Ag2LiSbS4 in I-4 by HSE06 => volume per atom 23.5 Å³/atom
BaMg2Si2 in I4/mmm by SevenNet-l3i5 (machine-learned potential) => E_form -0.34 eV/atom
GaAg2LuS4 in I-4 by MS-B86bl => volume per atom 24.1 Å³/atom
Al2BP2As in P3m1, ε_biax = -1% in the (10-10) plane by PBEsol (remark: without LO-TO splitting) => ω_max(Γ) 707 cm⁻¹
Cd5SSeTe3 in R3m by PBEsol => Voigt–Reuss–Hill shear modulus 14.62 GPa, Hill-averaged Young's modulus 39.61 GPa, C11 68.83 GPa, C12 34.68 GPa, C13 31.81 GPa, C33 75.06 GPa
AlTlCu2Se4 in I-4 by r2SCAN => E_form -0.52 eV/atom
D1a Ni4W by SCAN => electronic density of states near the Fermi level (within about 0.4 eV) 0.964 states/eV per atom
IrCuSrGe2 in I-4m2 by PBEsol => volume per atom 18.5 Å³/atom